Calculated properties

clean Mo(110), surface Mo atom (bonded to H and 10 Mo; level with the adsorbate-free surface's top heavy atom; one of 2 alike) beside the adsorbed product of the step Ti(NMe2)3* → Ti(NMe2)2* + NMe2* (earlier: Ti(NMe2)4 dissociates at its bond to NMe2), coverage 0.89 per nm² by r²SCAN ΔSCF on r²SCAN+rVV10 geometries (remark: its lab check passed, but had no case like this; the product may have lower forms) => Mo 3d5/2 binding energy (referenced to the Fermi level, calibrated to one measured line) 227.58 eV, Mo 3d5/2 BE shift from the substrate signal -0.32 eV, initial-state contribution to the Mo 3d5/2 core-level shift relative to the substrate peak -0.20 eV, final-state relaxation term in BE(Mo 3d5/2) − BE(substrate Mo 3d5/2) -0.12 eV